Computed values

ordered ZnS0.25Te0.75 (#8) by DFT (PBEsol) → volume 25.7 Å³/atom
YCo2In (#51), (001)-oriented surface, thickness t = 21.2 Å by r2SCAN meta-GGA (remark: doubtful) → work function 3.94 eV
Mn2IrCo2PtAl2 (P-4m2), Ru substituting for Co (site 1 of 2), 1 in 8 by DFT (PBEsol) → substitution energy 0.00 eV
Ca2MgWN4 (#31) by SCAN → calculated band gap 2.93 eV
Ta6RhPt5 (#71) by r2SCAN meta-GGA → calculated band gap 0.00 eV
PdCu3 (#139), (100)-oriented surface, thickness t = 5.5 Å by BLYP (remark: doubtful: it includes the strain energy of another functional's geometry) → surface energy 1.16 J/m2
D022 VPt3 (I4/mmm), (100) surface, 5.8 Å film by MEAM (force field) → surface energy 2.59 J/m2
MnNi3Ga, film with its surfaces parallel to the (110) planes, thickness ≈ 8 Å, indices referred to the ordered cell, Au substituted for the outermost Ni by HSE06 hybrid DFT (remark: doubtful) → work function 4.41 eV
TaNbCAs (#186), tungsten atom occupying a tantalum lattice site, 1 out of 8 by r2SCAN+SOC → density of states within about 0.4 eV of the Fermi level 0.339 states/eV per atom
WFe2Ni (I-4m2), (100) surface, 3.6 Å film by r2SCAN+rVV10 → work function 4.58 eV
zinc-blende cadmium sulfide, beryllium atom occupying a cadmium lattice site, 1 out of 16 by DSH → calculated widest gap near the Fermi level 2.817 eV, calculated gap between filled and empty levels 2.817 eV; vs observed: undoped CdS (zincblende, F-43m): band gap 2.4 eV (300 K, direct)
Heusler NbCo2Al by LAK → net magnetic moment 0.50 μB/atom; vs observed: saturation moment per atom 0.338 μB (L2_1)
Tb2Ni2Sn (P4/mbm), (100) surface, 3.6 Å film by DFT (PBEsol) → surface energy 1.43 J/m2
monoclinic barium orthotitanate, lutetium atom occupying a barium lattice site (8-fold site), 1 out of 8 by SOGGA → net spin moment of the cell 0.996 μB, largest spin moment on one atom 0.433 μB
Ag3CuF8 (#166) by r2SCAN+rVV10 → largest spin moment on one atom 1.087 μB
TaPt5 (Cmmm), (010) surface, 5.9 Å film by MACE-MPA-0 (machine-learned potential) → surface energy 1.48 J/m2